Simulation summary

Within HSE06, Ag2S (Pn-3m, #224) is found to have a computed bandgap of 2.47 eV. Measurements on Ag2S (α) find a band gap of 0.9 eV (bulk, approximate).

Within PBEsol, AlB3N4 (P-43m, #215) is found to have a computed bandgap of 3.47 eV.